At the HSE06 level, S on O's site in bixbyite In2O3 (Ia-3) (charge +3, spin 1/2, about C1 symmetry, nucleus: In with 5 O at 2.07 to 2.20 Å and 1 S at 2.61 Å, 2.61 Å from the atom with the most spin) (remark: this charge is never the stable one; the isotropic part lacks core polarization) shows an indium-115 isotropic HFC constant of -73.1 MHz and a b(¹¹⁵In) (A∥ = a + 2b) of -1.53 MHz.
According to PBEsol on HSE06 geometries, zinc on the gallium site (Zn_Ga) in InGaZnO4 (P2/m) (Ga and Zn ordered in rows, charge +1, spin 1, about Cs symmetry, nucleus: In with 6 O at 2.16 to 2.23 Å, 4.68 Å from the atom with the most spin) (remark: the isotropic part lacks core polarization) has an indium-115 isotropic HFC constant of -16.2 MHz and a b(¹¹⁵In) (A∥ = a + 2b) of 0.29 MHz.